Formula, System, Theory, Remark, "EB(O 1s) (adsorbate-free surface E_vac = 0, calibrated to one experimental line) [eV]", EB(O 1s) − EB(substrate O 1s) [eV]
α-cristobalite SiO2(101) with 4.9 single silanols per nm², "O atom (in Cl3H2HfO2Y; bonded to Hf and Y) of the adsorbed product of the step Y-O-H* + HfCl4 → Y-O-HfCl3* + HCl (earlier: YCp3 binds at O-H and loses Cp as CpH, then H2O replaces the grafted group's Cp with OH, releasing CpH (twice)), coverage 0.61 per nm²", PBEsol ΔSCF on r2SCAN+rVV10 geometries, "its lab check passed, but had no case like this; one OH had gained or lost an atom beforehand, which the equation doesn't show; the product may have lower forms", 536.27, -1.68